| crystal | symmetry | case | functional | remark | E_surf [J/m^2] |
|---|---|---|---|---|---|
| orthorhombic Si₃C₂Ge | Imm2 | (100)-oriented surface, 9.4 Å thick | GGA-PBEsol | - | 1.55 |
| orthorhombic SnGeO₄ | Cmmm | (010)-oriented surface, 6.6 Å thick | LDA | doubtful: it includes the strain energy of another functional's geometry | 1.23 |